Crystal & Space group & System & Theory & Remark & Result \\
\hline
hexagonal Ba2SrCl6 & P-62m & sulfur incorporated on the chlorine sublattice (12-fold site), 8.33% S & DD-r2SCANH & - & calculated gap between the highest occupied and lowest unoccupied levels 3.757 eV; net spin magnetic moment per cell 1 μ_B; max. atomic spin moment m_s 0.518 μ_B \\
triclinic HfSn3Se8 & P-1 & phosphorus incorporated on the selenium sublattice (site 1 of 4), 1 in 16 & DFT (LDA) & - & calculated gap between the highest occupied and lowest unoccupied levels 0.000 eV \\
trigonal InGaAlSb3 & P3m1 & silicon incorporated on the aluminum sublattice (site 2 of 2), 12.5% Si & DFT (LDA) & - & calculated gap between the highest occupied and lowest unoccupied levels 0.000 eV \\
cubic red copper oxide (Cu2O) & Pn-3m & arsenic incorporated on the copper sublattice, 1 in 16 & DFT-PBEsol & doubtful: the moment doesn't fit the electron count, so bands are partly filled on this k-mesh & calculated gap between the highest occupied and lowest unoccupied levels 0.000 eV \\
SnGe9Si2 & P-4m2 & In substituting for Sn, 1 in 4 & DFT-PBEsol & - & calculated gap between the highest occupied and lowest unoccupied levels 0.000 eV \\
Zn8Se3Te5 & P3m1 & Sb substituting for Se (site 3 of 3), 1 in 9 & N12 & - & calculated gap between the highest occupied and lowest unoccupied levels 0.000 eV \\
tetragonal SrMnSn & P4/nmm & neutral interstitial tin, 24-atom cell & DFT-PBEsol & - & calculated gap between the highest occupied and lowest unoccupied levels 0.000 eV \\
trigonal ordered Sn0.5Ge0.5Se0.5Te0.5 & P3m1 & neutral vacant tellurium site (site 1 of 3), 48-atom cell & TPSS & - & calculated gap between the highest occupied and lowest unoccupied levels 0.039 eV \\
2H-molybdenum(IV) selenide & - & vanadium incorporated on the molybdenum sublattice, 12.5% V & HSE06+D3(BJ) & - & calculated gap between the highest occupied and lowest unoccupied levels 0.000 eV \\
tetragonal ZrRu2Sn & P4/mmm & neutral vacant ruthenium site, 32-atom cell & DFT (LDA) & - & calculated gap between the highest occupied and lowest unoccupied levels 0.000 eV \\
monoclinic PtGeS2Se & C2/m & phosphorus incorporated on the sulfur sublattice (2-fold site), 12.5% P & DFT-HSE06 & - & calculated gap between the highest occupied and lowest unoccupied levels 0.950 eV; net spin magnetic moment per cell 1 μ_B; max. atomic spin moment m_s 0.469 μ_B \\
rhombohedral Zn3S2Te & R3m & aluminum incorporated on the zinc sublattice (next to 3 S and 1 Te), 1 in 12 & DFT-HSE06 & - & calculated gap between the highest occupied and lowest unoccupied levels 0.000 eV \\
trigonal ordered In0.25Al0.75P0.625As0.375 & P3m1 & neutral vacant phosphorus site (site 3 of 5), 48-atom cell & DFT-HSE06 & - & calculated gap between the highest occupied and lowest unoccupied levels 0.000 eV; max. atomic spin moment m_s 0.110 μ_B \\
orthorhombic YAsTe & Pnma & bismuth incorporated on the tellurium sublattice, 1 in 8 & MS-B86bl & - & calculated gap between the highest occupied and lowest unoccupied levels 0.000 eV \\
rock-salt indium mononitride & Fm-3m & magnesium incorporated on the indium sublattice, 1 in 16 & vdW-DF2 & - & calculated gap between the highest occupied and lowest unoccupied levels 0.000 eV \\
triclinic Hf2ZrSn2Se10 & P-1 & antimony incorporated on the selenium sublattice (next to 1 Hf and 2 Sn), 1 in 20 & rev-vdW-DF2 & - & calculated gap between the highest occupied and lowest unoccupied levels 0.000 eV \\